Task: estimate the HSE result for the scandium tantalum oxide ScTaO₄ (I4₁md).
Answer: formation energy -3.35 eV/atom

Task: estimate the r²SCAN result for YGa4AlN6 (P3m1).
Answer: formation energy -0.87 eV/atom

Task: estimate the BLYP result for Ca2H3Br (P-3m1).
Answer: formation energy -1.10 eV/atom

Q: What does r²SCAN give for intermetallic ZrRuAuZn (I4̄m2)?
A: The formation energy is -0.42 eV/atom.

Q: What does GGA-PBEsol give for PbZn₄Te₃Se₂ (C2/m)?
A: The formation energy is -0.25 eV/atom.

Q: What does HSE give for the strontium ruthenium phosphide SrRuP (P4/nmm)?
A: The formation energy is -0.98 eV/atom.

Task: estimate the r²SCAN result for SbTaO₄ (Pnc2).
Answer: formation energy -2.30 eV/atom

Task: estimate the r²SCAN result for intermetallic HfV₃Pt₄ (I4mm).
Answer: formation energy -0.54 eV/atom